At the r2SCAN+rVV10 level, Be4SnS4 in P3m1 shows a density of 3.29 g/cm³, an energy above competing phases of 35 meV/atom, a cohesive energy of 4.54 eV/atom and a states at Fermi level of 0.05 per eV per atom. At the DFT (r2SCAN) level, Zr3BN5 in Pbam shows a density of 5.54 g/cm³, an energy above competing phases of 96 meV/atom and a cohesive energy of 6.86 eV/atom. At the DFT (r2SCAN) level, Nb5Si2 in C2/c shows a density of 7.20 g/cm³, an energy above competing phases of 180 meV/atom, a cohesive energy of 6.31 eV/atom and a states at Fermi level of 0.54 per eV per atom. At the DFT (r2SCAN) level, Pt3RhO5 in P1 shows a density of 11.42 g/cm³, an energy above competing phases of 80 meV/atom, a cohesive energy of 4.65 eV/atom and a states at Fermi level of 0.33 per eV per atom. According to r2SCAN+rVV10, ScIrS3 in P-1 has a density of 6.07 g/cm³, an energy above competing phases of 58 meV/atom and a cohesive energy of 5.52 eV/atom. According to DFT (r2SCAN), CrNb12O10 in P4/mmm has a density of 7.40 g/cm³, a cohesive energy of 6.63 eV/atom and a states at Fermi level of 0.332 per eV per atom. At the DFT (PBEsol) level, ScCoNiSn in F-43m shows a density of 8.05 g/cm³, an energy above competing phases of 38 meV/atom and a states at Fermi level of 0.75 per eV per atom. At the DFT (r2SCAN) level, RbK2LiGe2Si2 in Pmmn shows a density of 2.55 g/cm³, an energy above competing phases of 25 meV/atom and a cohesive energy of 2.87 eV/atom. At the r2SCAN+U+rVV10 level, Hg2MnF6 in C2/c shows a density of 7.76 g/cm³ and an energy above competing phases of 21 meV/atom. According to DFT (r2SCAN), SrAg5Bi3 in P4/nmm has a density of 9.28 g/cm³, an energy above competing phases of 98 meV/atom, a cohesive energy of 2.70 eV/atom and a states at Fermi level of 0.20 per eV per atom. At the r2SCAN+rVV10 level, Sc2MgGeP4 in P3m1 shows a density of 3.18 g/cm³, an energy above competing phases of 105 meV/atom, a cohesive energy of 4.51 eV/atom and a states at Fermi level of 0.11 per eV per atom. At the r2SCAN+U level, PbNi2HfO6 in R3 shows a density of 8.61 g/cm³ and an energy above competing phases of 48 meV/atom. At the r2SCAN+rVV10 level, TlGeSe in R-3m shows a density of 7.02 g/cm³, an energy above competing phases of 221 meV/atom, a cohesive energy of 3.17 eV/atom and a states at Fermi level of 0.00 per eV per atom. According to r2SCAN+rVV10, BiRu2O5 in Pnn2 has a density of 8.35 g/cm³, an energy above competing phases of 152 meV/atom and a cohesive energy of 4.85 eV/atom. At the DFT (r2SCAN) level, Ca2Y2O5 in Pnma shows a density of 4.48 g/cm³, an energy above competing phases of 95 meV/atom and a cohesive energy of 6.44 eV/atom. According to DFT (r2SCAN), Li3La2V4O12 in P42/mmc has a density of 5.05 g/cm³, an energy above competing phases of 76 meV/atom, a cohesive energy of 5.98 eV/atom and a states at Fermi level of 0.06 per eV per atom.